{"formula": "MgCdSi2P4", "sg": "#82", "xc": "r2SCAN+rVV10", "E_form [eV atom⁻¹]": -0.4}
{"formula": "Zr2Ti2C3", "sg": "#12", "xc": "r²SCAN", "E_form [eV atom⁻¹]": -0.9}